Calculated properties

Within HSE06, Au2Al2SeTe3 (P3m1) is found to have a calculated band gap of 0.00 eV.
ordered CaS0.5Se0.5 (P4/mmm) (-1.5% (001) biaxial strain) was studied in r2SCAN0, where its calculated band gap equals 4.11 eV.
K3RbF4 (Cmmm) was studied in PET-MAD-S 1.6+D3(BJ) (machine-learned potential) (remark: without LO-TO splitting), where its top optical phonon equals 276 cm-1.
Within PBEsol, Ti3InB4 (Pmmm) is found to have a density of states within about 0.2 eV of the Fermi level of 0.413 states/eV per atom, a shear modulus (Hill average) of 145.5 GPa, a Young's modulus (Hill average) of 344.2 GPa, a Poisson's ratio (Hill average) of 0.183, a longitudinal speed of sound in a polycrystal of 8.036 km/s and a transverse speed of sound in a polycrystal of 5.005 km/s.
Within PBEsol, Ni3Si2 (R-3m) is found to have an energy of formation of -0.55 eV/atom. Measurements on Ni3Si2 (orthorhombic, Cmc21) find a formation enthalpy of -224 kJ/mol (298 K).
Within RS-DDH, CsSbCl6 (R-3) (-1.2% (0001) biaxial strain) is found to have a calculated band gap of 4.76 eV.
Ba2SrAs2 (P-3m1) was studied in PBEsol (remark: doubtful), where its static permittivity equals 21.2.
Within HSE06, PdAu2Zn (I-4m2) (in the NiAu2Zn lattice) is found to have a calculated band gap of 0.00 eV.